According to ωB97M-V//ωB97X-D3(BJ), gaseous Mn(CO)2(PF3) (name: dicarbonyl(trifluorophosphine)manganese) (remark: not checked against measurements) has an adiabatic ionisation potential (AIP) of 6.31 eV.
According to optB88-vdW on rev-vdW-DF2 geometries, an ordered monolayer of the sulfonic acid C8H18O3S (R-SO3H → RSO3* + H*, R = octyl, H* on a surface anion) on clean monoclinic ZrO2(001) (2.48 × 10¹⁴ molecules/cm², 2 per cell) (remark: this kind of calculation missed its lab check; such changes were mostly too negative; the surface may rebuild to a lower form; includes a rearrangement of the surface) has a coating-induced work function change Δφ from the vacuum level shift under flat-band conditions of -1.05 eV.
According to ωB97X-D3(BJ), the gas-phase ligand exchange YCp3 + AlCl3 → YCp2Cl + AlCpCl2 has a length of the new yttrium–chlorine bond in the first reaction product of 2.50 Å, a Mayer bond order between the newly bonded Y and Cl atoms in the first product of 0.95, a Hirshfeld charge of Y in the first product of 0.59 e, a d(Al–C) of the new bond in the second product of 2.19 Å, a Mayer's bond order for the new aluminum-carbon bond in the second-listed product of 2.18 and a Hirshfeld charge on Al in the second product of 0.46 e.
According to DFT-HSE06, interstitial H near the interface of Hf0.5Zr0.5O2/SiO2 on Si(001) (2.3 Å into the amorphous Hf0.5Zr0.5O2 from interface 2, the first interface of SiO2 with Hf0.5Zr0.5O2, bonded to 1 O at charge +1, bonded to 2 Hf at charge -1) (remark: one site in one model; the H stays a proton, with its electrons on the stack's own atoms) has a total spin magnetisation in charge state 0 of 1 μB, a closest-neighbor bond length of the H atom, to O, charge state 0 of 0.962 Å, an IAO charge on the hydrogen atom (q = 0) of 0.40 e and a max. Hirshfeld spin per atom (Zr, q = 0) of 0.43 μB.
At the PBE0-D3(BJ)/SMD//B3LYP-D4 with no outer waters level, the aqueous conversion of [Ce(H3SiO4)(OH)(H2O)6]²⁺ (square antiprismatic, singlet, ligand bound by 1 O, protonated at O ×3) to [Ce(H3SiO4)(OH)(H2O)4]²⁺ (octahedral, singlet, ligand bound by 1 O, protonated at O ×3) (balanced by liquid water; ligand, in any protonation state: silicate) (remark: not checked against measurements) shows a standard-state Gibbs free energy change (25 °C) of 0.4 kJ mol⁻¹.
At the DFT-PBEsol level, cation-codoped polar orthorhombic Hf0.5Zr0.5O2 containing Sr (6.25% of cation sites) and W (6.25% of cation sites) (zero external stress, single Hf14Zr14Sr2W2O64 SQS cell, lowest-lying free (unconstrained) switching path found, 32-f.u. cell) (remark: not checked against measurements) shows a transition-state energy for polarization switching, relative to the initial polar state of 14.4 meV per formula unit.
According to DFT-r2SCAN, In-for-P substitution near the interface of Al2O3 with In-terminated InP(001) (4.7 Å into the InP from interface 2, the lower cation-terminated (001) face of InP against Al2O3, at a site bonded to 4 In, Fermi level at the VBM of InP, against tetragonal In and black P) (remark: one site in one model; not checked against measurements) has a defect formation energy in charge state +2 of 2.09 eV, a defect formation energy in charge state +1 of 2.27 eV, a defect formation energy in charge state 0 of 2.57 eV, a defect formation energy in charge state -1 of 3.31 eV and a defect formation energy in charge state -2 of 4.48 eV.
At the PBEsol ΔSCF on r2SCAN+rVV10 geometries level, an O atom (in C3CoNO4; bonded to N) of reacted Co(CO)3(NO) (split into C2CoNO3 (on Ir) and CO (on Ir and O)) on Ir(111)-(2×2) with 0.25 ML of O in fcc sites (areal coverage of 0.98 per square nanometer) (remark: not checked against measurements; other products may be lower) shows an O 1s binding energy shift relative to O bonded to N in gas-phase Co(CO)3(NO) (work function of the adsorbate-free surface added) of -3.47 eV.
According to DD-PBE0 on HSE06 geometries, O on N's site next to Zr on Al's site in wurtzite AlN (P63mc) (charge -1, spin 1/2, about Cs symmetry, nucleus: Al with 4 N at 1.85 to 1.89 Å, 3.32 Å from the atom with the most spin, mean of 2 alike) has a ²⁷Al C_Q of -2.46 MHz and an atomic spin population (Voronoi partitioning) of 0.006 electrons.
At the ωB97M-V/SMD//B3LYP-D4 level, OH⁻ attack on SiH(SiH3)2-H (a cluster representing silicon) with Si–H cleavage in water (2 additional explicit water molecules, 1 M etchant, associative mechanism) (remark: this method missed its lab check; rough, as its top isn't a saddle) shows an effective activation Gibbs energy at 25 °C (maximum rise above the lowest preceding minimum, reactants included) of 52.6 kJ mol⁻¹, a log10 of the Eyring rate constant per bond (s⁻¹) at 25 °C and 1 M etchant of 3.6 and a log_10 of the per-bond second-order Eyring rate constant (M⁻¹ s⁻¹) at 25 °C in the dilute limit of 3.6.
At the r2SCAN+rVV10 level, defective rutile TiO2 with 4 Ti substituted by V and 1 additional Ti atom removed in a cell of 12 formula units (stress-free P1 structure, lowest-energy arrangement identified) (remark: not checked against measurements; another form of the cell is lower in this method) shows an average Ti bond length of 1.940 Å, a shortest nearest-neighbour bond length at Ti sites of 1.779 Å, an effective coordination number of Ti of 5.7, a greatest distance of any Ti atom from its ideal site of 0.22 Å, an average V bond length of 1.771 Å and a shortest nearest-neighbour bond length at V sites of 1.622 Å.
According to optB88-vdW//rev-vdW-DF2, the reaction MoF3* → MoF2* + F* on Mo/Si-terminated tetragonal MoSi2(110) (remark: the same calculation in rev-vdW-DF2 missed its lab check) has a forward activation barrier from the adsorbed reactant of 0.72 eV.
According to ωB97X-D3(BJ), an intermediate of the gas-phase protolysis RhF6 + HCl → RhClF5 + HF (quartet, whose only reacting bonds are the old Rh-F and the new H-F) has a r(Rh–F) of the scissile bond of 2.11 Å, a Mayer bond order of the reaction's scissile Rh–F bond of 0.36, a r(H–Cl) of the scissile bond of 1.88 Å, a Mayer bond order of the reaction's scissile H–Cl bond of 0.24, a distance between the Rh and Cl atoms that become bonded in the reaction of 3.63 Å and a Rh–Cl Mayer BO (bond made in the reaction) of 0.02.
According to LAK on r2SCAN geometries, MgZnO2 (space group 26, Pmc2₁) with an Sb concentration of 6.6×10²⁰ cm⁻³ on Mg sites (3.12% of them) (chemically ordered alloy, periodic neutral impurities, r2SCAN lattice of the undoped host, spin-orbit coupling neglected) (remark: not checked against measurements) has a Fermi level position with respect to the conduction band edge (E_F − E_c) of 0.593 eV.
At the DFT-r2SCAN level, O diffusion along the coincidence interface of Mo(110) with Si-terminated 3C-SiC(111) (lattices matched 6:5 by surface cells, in-plane rotation 19.5°, SiC lattice strained to fit by 2.3% and 0.2%) (remark: this method missed its lab check; an idealized interface) shows an Arrhenius activation energy for diffusion along [-111], including any point-defect formation term of 1.68 eV and an Arrhenius activation energy for diffusion along [1-12], including any point-defect formation term of 1.83 eV.
At the r2SCAN+rVV10 level, Zn0.67Mg0.33O:Ti with compensating cation vacancies, layered hexagonal with the layers fixed flat, cation-site fractions 4.17% Ti and 4.17% vacant (0 GPa, Zn28Mg16Ti2O48 quasirandom supercell, single configuration) shows an effective coordination number of O of 4.4 and an average bond length of O of 2.018 Å.
According to r2SCAN molecular dynamics, the recoil ejection of HfCl from the surface of monoclinic HfO2(-111), OH-terminated with 2.3 terminal and 2.3 bridging groups per nm², to which 0.8 HCl per nm² were added (single trajectory, recoil energy 14.87 eV, whole HfCl group kicked along the outward surface normal, 6 Hf–O bonds to the surface, group's Hf atom 2.41 Å below the topmost atom, 1.31 nm² cell, 0 K) (remark: may be off, as the trajectory didn't conserve energy well) has a polar ejection angle θ of HfClO(OH) at the moment of escape of 33 deg, a parallel kinetic energy E_∥ of HfClO(OH) on clearing the surface of 0.22 eV, an internal kinetic energy E_kin,int of HfClO(OH) on clearing the surface of 0.43 eV, a lattice kinetic energy as the departing HfClO(OH) clears the slab of 2.53 eV and a largest slab-atom displacement at the moment the ejected HfClO(OH) comes clear of 2.63 Å.
At the B3LYP-D4/C-PCM level, the aqueous cleavage of the Mo-O bond of MoO2(OH)-OMoO2OH (a cluster model of MoO3) by HO2⁻ (keeping its O-O bond) (3 further explicit waters, etchant at 1 mol/L, a path on which the metal first binds the new group) (remark: this method missed its lab check; the metal has fewer neighbors than in many solids, so may react far more easily than its film; the metal may hold too few waters; ωB97M-V's barriers on metals are below measured ones; forms with a further bridge, which can be much lower, were left out) shows a free energy rise between the two structures that determine the ωB97M-V barrier (25 °C) of 65.4 kJ mol⁻¹.
According to PBEsol ΔSCF on r2SCAN+rVV10 geometries, a Zr atom (bonded to 3 N and 5 C) of intact adsorbed ZrCp(NMe2)3 on amorphous Al2O3 with 7.2 OH per nm² (coverage 0.45 per nm²) (remark: not checked against measurements; one small patch, and a learned potential made the glass; the surface is metastable, as it has a lower form; at best metastable, as a reacted form is lower; a bond of the surface opens; less sure for a transition metal in a compound) has a ΔE_B(Zr 3d5/2) referenced to Zr bonded to 3 N and 5 C in gas-phase CpZr(NMe2)3 of 0.89 eV.
According to ωB97M-V/SMD//B3LYP-D4, the third transition state (TS3) in the aqueous cleavage of the Si-Si bond of SiH2(SiH3)-SiH3, a cluster model of silicon, by OH⁻ (4 further explicit waters, etchant at 1 mol/L, associative path; at this point: H transfer) has a q_IAO(central Si) of 0.85 e and an IAO-derived partial atomic charge on the Si being displaced of -0.01 e.
According to LAK on r2SCAN geometries, an In atom (bonded to 6 O; 3.30 Å from the defect) at an O vacancy with one H 3.7 Å away (charge +1; as H on metal; the missing O was bonded to 3 In and 1 Zn; the metals nearest to the vacant site are Zn at 1.6 Å, In at 2.1 Å, In at 2.6 Å, Zn at 3.0 Å and In at 3.0 Å) in amorphous InGaZnO_x (In/Ga/Zn molar ratio 5/1/3) (remark: such values missed their lab check, which had only other elements; a learned potential made the glass) has a ¹¹⁵In quadrupolar coupling constant C_Q of -99 MHz.
According to r2SCAN with half a core hole, an O atom (neighbours In at 2.19 Å (which has 6 O), In at 2.20 Å (5 O), In at 2.25 Å (6 O), In at 2.30 Å (6 O); 2.02 Å from the defect) at an O vacancy (charge +2; the missing O was bonded to 2 In and 2 Ga; nearest metals Ga at 2.3 Å, Ga at 2.3 Å, In at 2.4 Å, In at 2.4 Å and In at 3.6 Å) in amorphous In-Ga oxide (In:Ga = 2:1) (1 eV broadening, energy scale calibrated to ZnO's measured peak) (remark: not checked against measurements; a learned potential made the glass) has an O K-edge σ_abs at peak 1 of 2 of 1.64 Mb and a σ_peak (O K-edge, 2nd of 2 peaks) of 0.87 Mb.
At the PBE0-D3(BJ) on r2SCAN+rVV10 geometries level, the reaction Si-O + HCl → Si-Cl + H-O of one molecule with one Si-O bond in regular-density glassy SiO2 (structure created by bond switching) (representative scissile bond of 1.62 Å, attacked Si center 4-fold coordinated by O, departing O 2-fold by Si with a bond angle of 156°) (remark: not checked against measurements; the glass is a bond-switching model) shows a pre-reactive complex energy relative to the separated reactants (free molecule and empty glass) of -0.41 eV.
At the DD-r2SCAN level, a defect pair of a Si-site vacancy and a F interstitial in 4H-CSi (hexagonal Si site, spin moment 0 μB in charge state +1 and 1 μB in charge state 0) (remark: the same atoms are lower as another defect; the spin is unsure; such values missed their lab check) shows a FWHM at 0 K of the luminescence from electron capture by a centre of charge +1 of 0.37 eV.
According to HSE06 on r2SCAN geometries, an O atom (bonded to 1 In and 3 Zn; 2.63 Å from the defect) at two interstitial H from a split H2 (charge 0; as one H on metal and a hydroxyl; the metals nearest to either H are Zn at 1.6 Å, Zn at 2.3 Å, Zn at 2.4 Å, Zn at 2.4 Å and Zn at 2.6 Å) in amorphous In-Zn-O with In:Zn = 1:3 (remark: such values missed their lab check; a learned potential made the glass; the sign means little, as η is near 1) has a nuclear quadrupole coupling constant C_Q of ¹⁷O of -2.08 MHz.
According to G0W0@ωB97X-D3(BJ)//ωB97X-D3(BJ), gaseous ZrF3(NMe2) (name: (dimethylamido)trifluorozirconium) (remark: not checked against measurements) has a vertical ionization energy from occupied level 7 (counted from the HOMO, degenerate levels as one) of 14.8 eV, a vertical ionization energy from occupied level 8 (counted from the HOMO, degenerate levels as one) of 15.1 eV, a vertical ionization energy from occupied level 9 (counted from the HOMO, degenerate levels as one) of 15.6 eV, a vertical ionization energy from occupied level 10 (counted from the HOMO, degenerate levels as one) of 16.0 eV, a vertical ionization energy from occupied level 11 (counted from the HOMO, degenerate levels as one) of 16.3 eV and a vertical ionization energy from occupied level 12 (counted from the HOMO, degenerate levels as one) of 20.6 eV.
At the transition-state theory with Eckart tunneling on PW6B95-D3(BJ)//ωB97X-D3(BJ) level, the gas-phase abstraction MoHCp(CO)3 + CH3 → MoCp(CO)3 + CH4 (remark: not checked against measurements; overstated, as the saddle lies below the reactants) shows a base-10 logarithm of the limiting high-pressure rate constant k_∞ in cm³ molecule⁻¹ s⁻¹ at 100 °C of -12.3, a base-10 logarithm of the limiting high-pressure rate constant k_∞ in cm³ molecule⁻¹ s⁻¹ at 200 °C of -12.3, a base-10 logarithm of the limiting high-pressure rate constant k_∞ in cm³ molecule⁻¹ s⁻¹ at 300 °C of -12.3 and a base-10 logarithm of the limiting high-pressure rate constant k_∞ in cm³ molecule⁻¹ s⁻¹ at 400 °C of -12.3.
According to B3LYP-D4/C-PCM with no outer waters, [Hf(H3SiO4)2(OH)4]²⁻ in aqueous solution (octahedral, singlet, ligand bound by 2 O, protonated at O ×6; ligand, in any protonation state: silicate) has an O–H bond length of the H with the most positive partial charge of 0.968 Å, a zero point energy E_ZP of 381.2 kJ mol⁻¹ and a Hf coordination number of 6.
According to r2SCAN + T-matrix and Boltzmann transport, substitutional Ba in diamond (C) (RTA at 300 K, q = +2, S = 2/2, n_def = 1×10²⁰ cm⁻³, without phonon–carrier scattering) (remark: this method missed its lab check on dopants that give free carriers; leaves out scattering by the defect's spin or reorientation) has an upper cutoff frequency for 50% of the cumulative phonon thermal conductivity of 12 THz and a phonon mean free path at 50% cumulative thermal conductivity of 140 nm.
According to RPBE//rev-vdW-DF2, SiH3N(CH3)2/RhSi(011) (MnP-type, b < a < c setting, Si-terminated) with 10.1 F/nm² preadsorbed (periodic surface cell of 1.58 square nanometres) (remark: the same calculation in rev-vdW-DF2 missed its lab check on clean surfaces; the surface itself rearranges; the layer rearranges into a lower form than its reference; it may split as it lands; an adsorbed state may be short-lived; the layer has a lower arrangement that the search missed; may include a further rebuilding of the surface; it binds differently on the clean surface) has a change in adsorption energy relative to the clean surface (positive = weaker binding) of 0.63 eV.
According to PBEsol on HSE06 geometries, C on Si's site next to Ti on Si's site in beta-Si3N4 (P63/m) (charge +1, spin 1/2, about C1 symmetry, nucleus: Si with 4 N at 1.72 to 1.73 Å, 1.72 Å from the atom with the most spin, the lower in isotropic coupling's size of 2 such) (remark: the isotropic part lacks core polarization) has an isotropic hyperfine constant a(²⁹Si) of 23.6 MHz and an anisotropic ²⁹Si hyperfine constant b (A∥ = a + 2b) of 0.76 MHz.
According to DFT-r2SCAN, an In atom (bonded to 5 O; 3.30 Å from the defect) at an O vacancy holding one H (charge -1; as H on metal; the missing O was bonded to 1 In, 1 Ga and 1 Zn; nearest metals Ga at 1.5 Å, In at 1.8 Å, Zn at 2.1 Å, In at 3.6 Å and In at 3.6 Å) in amorphous In-Ga-Zn oxide (In:Ga:Zn = 2:1:1) (remark: not checked against measurements; a learned potential made the glass; it may ionize in a larger cell; metals trap two of the electrons, and in HSE06 such forms are almost never as stable as charge +1; without the cell's charged background, about 0.2 eV higher per unit of positive charge; with the core hole its sign may differ) has an In 1s binding energy shift in the initial-state approximation, relative to the In mean in the pristine film of 0.24 eV and an initial-state chemical shift of the In 1s XPS binding energy from the same atom's defect-free value of -0.18 eV.